| Compound | Symmetry | System | Functional | Remark | Result |
|---|---|---|---|---|---|
| Mo1 Nb1 W2 | Fm-3m | tantalum incorporated on the niobium sublattice, 25% Ta-doped | r²SCAN | - | density of states within about 0.4 eV of the Fermi level 0.413 states/eV per atom |
| Al1 O6 Ru1 Sr2 | Fm-3m | sodium incorporated on the strontium sublattice, 1 in every 8 substituted | r²SCAN | not the ground state | substitution energy 4.29 eV |
| O2 Sn1(100) slab | Pnma | 9.2 Å thin film | HISS | doubtful: it includes the strain energy of another functional's geometry | surface energy 0.99 J/m2 |
| Cd7 Se5 Te3 Zn1 | P3m1 | neutral cadmium-site vacancy (site 6 of 7), supercell of 48 atoms | r²SCAN | - | mean outward shift of the defect site's first shell of neighbours -0.334 Å; largest shift of a host atom 0.360 Å |
| Sr3YZn4 | P4/mmm | (110) surface, 7.9 Å film | HSE06 | - | work function 2.98 eV |
| Co16 Ni2 P9 | Cm | middle impurity pair | r²SCAN | - | lattice constant a 8.792 Å; lattice constant b 9.931 Å; lattice constant c 6.637 Å; shortest distance between the two Ni atoms 3.154 Å |
| Ba1 C1 F2 Mn1 O3 | P63/m | hydrogen incorporated on the oxygen sublattice, 1 in every 18 substituted | HSE06 | - | substitution energy 5.17 eV |
| Ag9 Ga1 Zn2 | P4/mmm | neutral antisite zinc on the silver sublattice (site 4 of 4), 24 atoms per supercell, pure elements as reference | r²SCAN | - | defect formation energy -0.05 eV |
| Ge1 S1 | - | neutral germanium-site vacancy in a sheet, supercell of 32 atoms | PBEsol | doubtful | ionization energy 6.17 eV |
| beta-MoB2 | R-3m | gallium incorporated on the molybdenum sublattice, 1 in every 8 substituted | r²SCAN | - | density of states within about 0.4 eV of the Fermi level 0.224 states/eV per atom |
| Ti5Cr3N8 | P4mm | C substituting for N (site 7 of 8), 12.5% C | PBEsol | - | lattice constant a 2.941 Å; lattice constant c 16.57 Å; mean distance from the doped site to its 6 nearest neighbours 2.056 Å; change in volume per atom -0.429 % |
| Ge1 Ni1 Sr2 | R3m | - | PBEsol | - | energy of formation -0.41 eV/atom |